Simulation summary

CaNdAlO4 in Cmcm, gap: G0W0 by G0W0@r2SCAN (remark: 4f levels left out) -> computed least direct gap by G0W0, before the exciton 5.74 eV
β-Ga2O3 in C2/m, gap: G0W0 by G0W0@r2SCAN -> computed least direct gap by G0W0, before the exciton 4.94 eV
weberite strontium pyroantimonate, gap: G0W0 by G0W0@r2SCAN -> computed least direct gap by G0W0, before the exciton 4.36 eV
PrLuO3 in Pnma by G0W0@r2SCAN (remark: 4f levels left out) -> computed least direct gap by G0W0, before the exciton 6.88 eV
rhombohedral praseodymium orthoaluminate by G0W0@r2SCAN (remark: 4f levels left out) -> computed least direct gap by G0W0, before the exciton 6.48 eV
K2GeTe4 in P2_1/c by G0W0@r2SCAN -> computed least direct gap by G0W0, before the exciton 2.47 eV